β-Si3N4 (#176), zirconium at the silicon position, charge -1, spin 1/2, about Cs symmetry, nucleus: Si with 4 N at 1.73 to 1.74 Å, 4.59 Å from the atom with the most spin
functional: DFT-HSE06
remark: the isotropic part lacks core polarization
²⁹Si HFC Axx (principal value of smallest magnitude): -47.2 MHz
intermediate-magnitude principal value of the ²⁹Si hyperfine tensor: -47.4 MHz
²⁹Si principal hyperfine coupling constant of largest magnitude: -55.8 MHz